clean α-Al2O3(0001) surface, surface Al atom (bonded to 5 O; 0.7 Å below the adsorbate-free surface's top heavy atom) beside reacted SiF2 (split into Si (on O) and 2 × F (on Al)), coverage 0.73 per nm²; PBEsol ΔSCF on r2SCAN+rVV10 geometries (remark: its lab check passed, but had no case like this; other products may be lower); Al 2p3/2 binding energy shift relative to the substrate peak: 0.10 eV
AlN(10-10) (clean surface), surface Al atom (bonded to H and 3 N; 0.1 Å above the adsorbate-free surface's top heavy atom) beside reacted H2 (split into H (on N) and H (on Al)), coverage 1.08 per nm²; PBEsol ΔSCF on r2SCAN+rVV10 geometries (remark: its lab check passed, but had no case like this; other products may be lower); Al 2p3/2 binding energy shift relative to the substrate peak: -0.26 eV
RuAl(110) (clean surface), surface Al atom (bonded to 6 Ru and 3 Al, and to O of the adsorbate; level with the adsorbate-free surface's top heavy atom) beside intact adsorbed OH, coverage 1.00 per nm²; PBEsol ΔSCF on r2SCAN+rVV10 geometries (remark: its lab check passed, but had no case like this); Al 2p3/2 binding energy shift relative to the substrate peak: 0.68 eV
NiAl(110) (clean surface), surface Al atom (bonded to 6 Ni and 4 Al, and to F of the adsorbate; 0.1 Å above the adsorbate-free surface's top heavy atom; Al-Ni 2.46 to 2.65 Å, Al-Al 2.75 to 2.99 Å, Al-adsorbate F 1.87 Å; one of 2 alike) beside reacted SF6 (split into F3S (on Ni) and 3 × F (on Al)), coverage 1.08 per nm²; PBEsol ΔSCF on r2SCAN+rVV10 geometries (remark: its lab check passed, but had no case like this; other products may be lower); Al 2p3/2 binding energy shift relative to the substrate peak: 0.45 eV
SiO2(101) (α-cristobalite, single SiOH: 4.9 nm⁻²), Al atom (bonded to 3 O, and to O of the surface) of intact adsorbed Al(OMe)3, coverage 0.61 per nm²; HSE06 ΔSCF on r2SCAN+rVV10 geometries (remark: not checked against measurements); core-level Al 2p3/2 binding-energy shift (relative to Al bonded to 3 O in gaseous Al(OMe)3): -0.62 eV